First-principles data

compound & case & method & remark & result \\
\hline
Br-substituted In2O3 (Ia-3, 2.08% of O atoms replaced, dopant density 9.5×10²⁰ cm⁻³) & periodically repeated neutral dopants, lattice constants fixed at the undoped r2SCAN values, no SOC & DFT (r2SCAN) & not checked against measurements & number of free electrons per dopant 1 \\
pristine anatase TiO2(101) & C atom (bonded to 3 H and Al; one of 2 alike) of intact adsorbed AlMe3, coverage = 0.86/nm2 & HSE06 ΔSCF on r2SCAN+rVV10 geometries & not checked against measurements & core-level C 1s binding-energy shift (relative to C bonded to 3 H and Al in gaseous AlMe3) -1.42 eV \\